- Ni3Cu (space group Cmmm): r2SCAN meta-GGA unscreened Drude ħω_p 6.55 eV, minimum unscreened plasma energy over polarizations 6.28 eV, −Re(ε)/Im(ε) at a wavelength of 633 nm 0.71, fraction of incident sunlight absorbed by an opaque specimen 28 %, light transmittance τ_v of a 10 nm layer 25 %, hyperbolic bandwidth 0.00 eV